CoAsO4 [C2/m]; rev-vdW-DF2; frequency of the lowest Γ-point optical mode (negative values denote imaginary frequencies) 221.0 1/cm